First-principles data

r2SCAN+rVV10//rev-vdW-DF2 run on adsorbed layer of NH3 on Al-terminated Al3Ta(110), surface cell area 1.4 nm² (remark: not checked against measurements) finished: average chemisorption or physisorption energy per adsorbate at 0.7 per nm², negative if bound = -0.96 eV, average chemisorption or physisorption energy per adsorbate at 2.9 per nm², negative if bound = -0.78 eV, average chemisorption or physisorption energy per adsorbate at 4.3 per nm², negative if bound = -0.68 eV, average chemisorption or physisorption energy per adsorbate at 5.7 per nm², negative if bound = -0.57 eV
optB88-vdW//rev-vdW-DF2 run on adsorbed CH3 on the (0001) surface of ruthenium, surface cell area 1.02 nm² finished: average chemisorption or physisorption energy per adsorbate at 1.0 per nm², negative if bound = -2.33 eV, average chemisorption or physisorption energy per adsorbate at 2.9 per nm², negative if bound = -2.30 eV, average chemisorption or physisorption energy per adsorbate at 3.9 per nm², negative if bound = -2.28 eV, average chemisorption or physisorption energy per adsorbate at 5.9 per nm², negative if bound = -2.19 eV, average chemisorption or physisorption energy per adsorbate at 6.9 per nm², negative if bound = -2.18 eV, average chemisorption or physisorption energy per adsorbate at 7.9 per nm², negative if bound = -2.17 eV
optB88-vdW//rev-vdW-DF2 run on adsorbed layer of NO on Si-terminated CoSi2(111), surface cell area 1.12 nm² (remark: not checked against measurements; the surface itself rearranges; lies above a mixture of thinner and denser layers in rev-vdW-DF2) finished: average chemisorption or physisorption energy per adsorbate at 3.6 per nm², negative if bound = -1.95 eV, average chemisorption or physisorption energy per adsorbate at 5.4 per nm², negative if bound = -1.96 eV
rev-vdW-DF2 run on an adlayer of cod on Pt(111), 1.69 nm² cell, cod: 1,5-cyclooctadiene (remark: not checked against measurements; at best metastable in rev-vdW-DF2; a forced packing, past saturation) finished: average chemisorption or physisorption energy per adsorbate at 4.7 per nm², negative if bound = 0.36 eV